Computed values

Ge(111) covered by PtS$_2$(0001) by r²SCAN+rVV10 -> work of separation 0.672 J/m², shortest distance across 2.51 Å, interface dipole 0.311 eV
Fm-3m Cu(111) on Pbam Ca2SnO4(010) by r²SCAN+rVV10 (remark: this method failed a lab check: work of separation) -> work of separation 1.47 J/m²
HfGeTe$_4$(010) covered by Co$_2$MnGe(110) by r²SCAN+rVV10 -> shortest distance across 2.50 Å, interface dipole -0.0883 eV
Ta$_6$S(10-1) covered by Rh(110) by r²SCAN+rVV10 -> work of separation 5.46 J/m², shortest distance across 2.25 Å, contact potential 0.719 eV
Y$_5$Ge$_3$(10-10)/BaMg$_2$P$_2$(10-11) interface by r²SCAN+rVV10 with HSE06 band edges (remark: this method failed a lab check: a barrier's change between two metals on one substrate) -> electron barrier 0.0561 eV, hole barrier 1.70 eV
Ti(10-10) contact to 1L-SnSe by r²SCAN+rVV10 (remark: the sheet didn't stay whole) -> unrelaxed work of separation 2.97 J/m², spacing 1.62 Å, work function of the contact 3.93 eV, change of vacuum level on adding the sheet 0.0348 eV
SrF$_2$(111)/KDyS$_2$(0001) heterojunction by r²SCAN+rVV10 with HSE06 band edges (remark: 4f levels left out) -> valence offset (film less substrate) -6.49 eV, conduction offset (film less substrate) -0.583 eV
trigonal La$_2$O$_3$(0001) covered by NiAl(110), fit 4 by r²SCAN+rVV10 -> shortest distance across 1.84 Å, interface dipole 1.61 eV